First-principles data

With r2SCAN+U, quasi-harmonic to first order, we obtain for Mg3VO4 [P2/c, #13] an orientation-averaged CLTE at 300 K calculated with r²SCAN+U of 9.8 ppm/K, a mean linear thermal expansion coefficient from 300 to 1000 K calculated with r2SCAN+U of 11.9 ppm/K, an average Grüneisen parameter at 300 K (r2SCAN+U) of 1.49 and a product of volumetric thermal expansion coefficient and isothermal bulk modulus at 300 K (r2SCAN+U) of 4.83 MPa/K.
With r2SCAN+U, quasi-harmonic to first order, we obtain for FeSbO4 [Cmmm, #65] an orientation-averaged CLTE at 300 K calculated with r²SCAN+U of 4.9 ppm/K, a mean linear thermal expansion coefficient from 300 to 1000 K calculated with r2SCAN+U of 6.4 ppm/K, an average Grüneisen parameter at 300 K (r2SCAN+U) of 1.03, a product of volumetric thermal expansion coefficient and isothermal bulk modulus at 300 K (r2SCAN+U) of 2.80 MPa/K, a lattice thermal expansion coefficient d(ln a)/dT at T = 300 K (r²SCAN+U) of 7.6 ppm/K and an α_b at 300 K from r2SCAN+U of 2.9 ppm/K.
With r2SCAN+U, quasi-harmonic to first order, we obtain for CaMn4O5 [P-1, #2] an orientation-averaged CLTE at 300 K calculated with r²SCAN+U of 13.4 ppm/K, a mean linear thermal expansion coefficient from 300 to 1000 K calculated with r2SCAN+U of 14.7 ppm/K, an average Grüneisen parameter at 300 K (r2SCAN+U) of 1.88 and a product of volumetric thermal expansion coefficient and isothermal bulk modulus at 300 K (r2SCAN+U) of 5.79 MPa/K.